Calculated properties

Q: What does RPBE on r²SCAN geometries give for dissolved Mo in ZrN (Fm-3m) (rich limits set by the pure elements or spontaneous vacancies, ignoring other compounds) (remark: the same calculation in r2SCAN missed its lab check)?
A: The Q (V_Zr mechanism, equilibrium, Zr-rich, from the most stable site) is 5.48 eV and the equilibrium activation energy for diffusion by the Zr vacancy mechanism, relative to its most stable site (N-rich limit) is 3.51 eV.